{"formula": "O at the Cu(111)/TiN(111) coincidence interface with Ti-terminated TiN", "case": "one solute atom per 0.66 nm², matched at 4:3 surface cells, rotated by 30°, TiN strained by -2.4% and -2.4%", "xc": "r²SCAN", "remark": "not checked against measurements; an idealized interface, with no sites tried inside the TiN; the conductor would break within itself first", "energy to move a solute from an interstitial site in bulk Cu to the Cu fracture surface (negative if bound) [eV]": -1.87}
{"formula": "C at the coincidence interface of Cu(111) with two sheets of graphene", "case": "one solute atom per 0.66 nm², matched at 12:13 surface cells, rotated by 16.1°, graphene strained by -1.5% and -1.5%", "xc": "r2SCAN+rVV10", "remark": "not checked against measurements; an idealized interface, with no sites tried inside the graphene; may not be fully relaxed", "free-surface segregation energy from an interstitial site in bulk Cu (negative if bound) (solute on the graphene fracture surface) [eV]": 4.05}